C<sub>17</sub>H<sub>19</sub>NO<sub>2</sub> (P2<sub>1</sub>)
functional: r2SCAN+rVV10
nearest-neighbour bond length d(H–N): 1.02 angstrom
nearest-neighbour bond length d(C–H): 1.08 angstrom
nearest-neighbour bond length d(C–O): 1.22 angstrom
nearest-neighbour bond length d(C–N): 1.36 angstrom
minimum C–C interatomic distance: 1.38 angstrom

In<sub>2</sub>CuS<sub>4</sub> (Fd-3m)
functional: r²SCAN
nearest-neighbour bond length d(Cu–S): 2.30 angstrom
nearest-neighbour bond length d(In–S): 2.62 angstrom

ordered In<sub>0.5</sub>Ga<sub>0.5</sub>Bi (I-42d)
functional: r2SCAN+rVV10
nearest-neighbour bond length d(Ga–Bi): 2.74 angstrom
nearest-neighbour bond length d(In–Bi): 2.90 angstrom

La2Rh4GeSb3 (P-4m2)
functional: r²SCAN
nearest-neighbour bond length d(Rh–Ge): 2.55 angstrom
nearest-neighbour bond length d(Rh–Sb): 2.55 angstrom
nearest-neighbour bond length d(La–Ge): 3.38 angstrom

Rb<sub>3</sub>Fr<sub>4</sub>F<sub>8</sub> (C2/m)
functional: r²SCAN
nearest-neighbour bond length d(Fr–F): 2.75 angstrom
nearest-neighbour bond length d(Rb–F): 2.82 angstrom

Al<sub>8</sub>Hf<sub>3</sub>Y (R3m)
functional: r²SCAN
minimum Al–Al interatomic distance: 2.63 angstrom
nearest-neighbour bond length d(Hf–Al): 3.06 angstrom
nearest-neighbour bond length d(Y–Al): 3.12 angstrom

C<sub>16</sub>H<sub>16</sub>O<sub>2</sub> (P2<sub>1</sub>/c)
functional: r2SCAN+rVV10
nearest-neighbour bond length d(C–H): 1.08 angstrom
nearest-neighbour bond length d(C–O): 1.24 angstrom
minimum C–C interatomic distance: 1.36 angstrom

C14H10N2O (P21)
functional: r2SCAN+rVV10
nearest-neighbour bond length d(H–O): 1.01 angstrom
nearest-neighbour bond length d(C–H): 1.08 angstrom
nearest-neighbour bond length d(C–N): 1.16 angstrom
nearest-neighbour bond length d(C–O): 1.33 angstrom
minimum C–C interatomic distance: 1.38 angstrom

Ga<sub>4</sub>Zn<sub>3</sub>NiCa<sub>2</sub> (P-4m2)
functional: r²SCAN
nearest-neighbour bond length d(Ni–Ga): 2.44 angstrom
nearest-neighbour bond length d(Zn–Ga): 2.44 angstrom
nearest-neighbour bond length d(Ca–Zn): 3.19 angstrom

SnInSr<sub>2</sub>N (P2<sub>1</sub>/m)
functional: r2SCAN+rVV10
nearest-neighbour bond length d(In–N): 2.10 angstrom
nearest-neighbour bond length d(Sr–N): 2.45 angstrom
nearest-neighbour bond length d(In–Sn): 2.74 angstrom

Hf4SiC2S (P-6m2)
functional: r²SCAN
nearest-neighbour bond length d(Hf–C): 2.27 angstrom
nearest-neighbour bond length d(Hf–S): 2.64 angstrom
nearest-neighbour bond length d(Hf–Si): 2.81 angstrom

BiInCa<sub>2</sub>N (P4/mmm)
functional: r²SCAN
nearest-neighbour bond length d(In–N): 2.34 angstrom
nearest-neighbour bond length d(Ca–N): 2.47 angstrom
nearest-neighbour bond length d(Ca–Bi): 3.40 angstrom

PdCoTiZr (P4mm)
functional: r²SCAN
nearest-neighbour bond length d(Ti–Co): 2.53 angstrom
nearest-neighbour bond length d(Ti–Pd): 2.67 angstrom
nearest-neighbour bond length d(Zr–Co): 2.82 angstrom

Cd6SnO8 (Fm-3m)
functional: r²SCAN
nearest-neighbour bond length d(Sn–O): 2.08 angstrom
nearest-neighbour bond length d(Cd–O): 2.34 angstrom

AgCaSr (C2/m)
functional: r²SCAN
minimum Ag–Ag interatomic distance: 2.97 angstrom
nearest-neighbour bond length d(Ca–Ag): 3.12 angstrom
nearest-neighbour bond length d(Sr–Ag): 3.34 angstrom

Au<sub>4</sub>TiMg (Cmmm)
functional: r²SCAN
minimum Au–Au interatomic distance: 2.77 angstrom
nearest-neighbour bond length d(Mg–Au): 2.79 angstrom
nearest-neighbour bond length d(Ti–Au): 2.80 angstrom